First-principles data

- tetragonal BaNO2Re in P4/mmm, spin polarisation off: DFT (r2SCAN) bulk modulus 217 GPa
- hexagonal CoFe3Sc2 in P63/mmc: DFT-PBE density 6.20 g/cm³, energy above competing phases 12 meV/atom, cohesive energy 4.96 eV/atom, states at Fermi level 0.66 per eV per atom
- Re3NiB in P63/mmc: DFT (r2SCAN) energy of formation 0.1 eV/atom
- orthorhombic Ba2Bi2Ca in Cmc21: r²SCAN+rVV10 volume 43 Å³/atom